Simulation summary

Crystal	System	Theory	Remark	ΔE_sol for host + bixbyite Lu2O3 → Lu-doped host + monoclinic ZrO2 [eV per Lu]	Dopant-induced shift in the vacuum-level step ΔE_vac (dopant side minus far side) [eV]
unsupported 6-cation-layer ZrO2 (-111) slab cleaved from the monoclinic P21/c phase	bare, doped with 2 Lu for Zr and 1 O vacancy per 44 Å² cell, dopants in the outermost cation layer	LDA on r²SCAN+rVV10 geometries	not checked against measurements	-0.086	-0.76